DFT results

| Formula | Symmetry | Functional | Result | expt. |
|---|---|---|---|---|
| Ga20Sn5O39Te | Cm | r2SCANh | calculated band gap in the presence of spin-orbit coupling 2.62 eV; crystallographic density Dx 6.01 g/cm^3; energy above the convex hull of competing phases 49 meV/atom | - |
| HoErWB₆ | Pbam | r2SCAN+rVV10 | shear elastic modulus 200 GPa; E 461 GPa | - |
| NaMoAs | P6₃/m | r2SCAN+rVV10 | net spin moment 0.00 μB per atom | - |
| BaTiW₂₉Al₄Ge₂B₃₂ | Cm | r²SCAN | K0 208 GPa | - |
| Nb₂Rh₉Te₂ | I4mm | r²SCAN | heat of formation -0.47 eV/atom | - |
| Zn2SiO4 | I-42d | r2SCAN+rVV10 | heat of formation -2.28 eV/atom | Zn2SiO4 (phenakite type, R-3): formation enthalpy = -1636.8 kJ/mol |
| K(H₂S)(SeH) | Cm | r2SCAN+rVV10 | hole self-trapping energy 0.71 eV; single-particle level of the hole polaron measured from the VBM 2.21 eV | - |
| Bi₂Si₂O₇ | C2/m | r²SCAN | crystallographic density Dx 6.38 g/cm^3; energy above the convex hull of competing phases 53 meV/atom; cohesive energy per atom 5.31 eV/atom | - |